Compound & Symmetry & Case & Theory & Remark & Result \\
\hline
TaC & No. 225 & chlorine atoms randomly occupying carbon lattice sites, 12.0 per 100 lattice sites, or 24% of the C sites & GGA-PBEsol & the lattice partly rebuilt itself on relaxing; a cell changed shape, which a film might not allow; not fully relaxed & RMS atomic displacement from lattice sites 0.43 angstrom; largest principal strain against the perfect crystal at equal volume (in any cell, uncertain by up to 2 points) 9.8 % \\
Ta & No. 229 & random distribution of interstitial boron, 6.0 per 100 lattice sites & GGA-PBEsol & - & RMS atomic displacement from lattice sites 0.19 angstrom; largest principal strain against the perfect crystal at equal volume (in any cell, uncertain by up to 2 points) 0.9 %; average number of tantalum atoms coordinating an interstitial 6 \\
RuAl & No. 221 & ruthenium atoms randomly occupying aluminum lattice sites, 2.8 per 100 lattice sites, or 6% of the Al sites & GGA-PBEsol & - & RMS atomic displacement from lattice sites 0.03 angstrom; largest principal strain against the perfect crystal at equal volume (in any cell, uncertain by up to 2 points) 0.2 % \\
CoSi & No. 198 & random distribution of interstitial hydrogen, 6.2 per 100 lattice sites & GGA-PBEsol & - & RMS atomic displacement from lattice sites 0.04 angstrom; largest principal strain against the perfect crystal at equal volume (in any cell, uncertain by up to 2 points) 0.0 %; average number of cobalt atoms coordinating an interstitial 3; average number of silicon atoms coordinating an interstitial 1.2 \\
HfN & No. 225 & aluminum atoms randomly occupying hafnium lattice sites, 2.9 per 100 lattice sites, or 6% of the Hf sites & GGA-PBEsol & - & RMS atomic displacement from lattice sites 0.05 angstrom; largest principal strain against the perfect crystal at equal volume (in any cell, uncertain by up to 2 points) 0.2 % \\
Zr$_2$Si & No. 140 & random vacancies on the Si sublattice, 6.2 per 100 lattice sites, or 19% of the Si sites & GGA-PBEsol & - & RMS atomic displacement from lattice sites 0.05 angstrom; largest principal strain against the perfect crystal at equal volume (in any cell, uncertain by up to 2 points) 1.6 % \\
ZrN & No. 225 & aluminum atoms randomly occupying zirconium lattice sites, 12.0 per 100 lattice sites, or 24% of the Zr sites & GGA-PBEsol & - & RMS atomic displacement from lattice sites 0.11 angstrom; largest principal strain against the perfect crystal at equal volume (in any cell, uncertain by up to 2 points) 0.3 % \\
Co & No. 194 & random distribution of interstitial oxygen, 6.2 per 100 lattice sites, begun with parallel moments & GGA-PBEsol & - & RMS atomic displacement from lattice sites 0.12 angstrom; largest principal strain against the perfect crystal at equal volume (in any cell, uncertain by up to 2 points) 0.6 %; average number of cobalt atoms coordinating an interstitial 6 \\
CoSi$_2$ & No. 225 & random vacancies on the Co sublattice, 5.8 per 100 lattice sites, or 17% of the Co sites & GGA-PBEsol & - & RMS atomic displacement from lattice sites 0.08 angstrom; largest principal strain against the perfect crystal at equal volume (in any cell, uncertain by up to 2 points) 0.3 % \\
CuAl2 & I4/mcm & antisite disorder, long-range order parameter -0.01, where 1 is ordered and 0 random & GGA-PBEsol & the lattice partly rebuilt itself on relaxing; a cell changed shape, which a film might not allow & RMS atomic displacement from lattice sites 1.09 angstrom; largest principal strain against the perfect crystal at equal volume (in any cell, uncertain by up to 2 points) 7.6 % \\
Al3Sc & Pm-3m & randomly placed interstitial N atoms, 12.0 per 100 lattice sites & GGA-PBEsol & - & RMS atomic displacement from lattice sites 0.09 angstrom; largest principal strain against the perfect crystal at equal volume (in any cell, uncertain by up to 2 points) 0.7 %; average number of aluminum atoms coordinating an interstitial 4; average number of scandium atoms coordinating an interstitial 2 \\
RhAl & No. 221 & chlorine atoms randomly occupying rhodium lattice sites, 2.8 per 100 lattice sites, or 6% of the Rh sites & GGA-PBEsol & many defects may have changed form on relaxing & RMS atomic displacement from lattice sites 0.11 angstrom; largest principal strain against the perfect crystal at equal volume (in any cell, uncertain by up to 2 points) 0.6 % \\
Ir & Fm-3m & randomly placed P atoms on Ir sites, 5.8 per 100 lattice sites & GGA-PBEsol & - & RMS atomic displacement from lattice sites 0.16 angstrom; largest principal strain against the perfect crystal at equal volume (in any cell, uncertain by up to 2 points) 0.3 % \\
Ru$_2$Al$_3$ & No. 139 & ruthenium atoms randomly occupying aluminum lattice sites, 3.0 per 100 lattice sites, or 5% of the Al sites & GGA-PBEsol & - & RMS atomic displacement from lattice sites 0.05 angstrom; largest principal strain against the perfect crystal at equal volume (in any cell, uncertain by up to 2 points) 1.3 % \\
Mo$_2$N & No. 141 & oxygen atoms randomly occupying nitrogen lattice sites, 6.2 per 100 lattice sites, or 19% of the N sites & GGA-PBEsol & the perfect host distorts too; even the perfect host changes shape in PBEsol, so it may not keep this structure & RMS atomic displacement from lattice sites 0.10 angstrom; largest principal strain against the perfect crystal at equal volume (in any cell, uncertain by up to 2 points) 2.1 % \\
RhSi & No. 62 & random vacancies on the Si sublattice, 3.0 per 100 lattice sites, or 6% of the Si sites & GGA-PBEsol & - & RMS atomic displacement from lattice sites 0.06 angstrom; largest principal strain against the perfect crystal at equal volume (in any cell, uncertain by up to 2 points) 2.7 % \\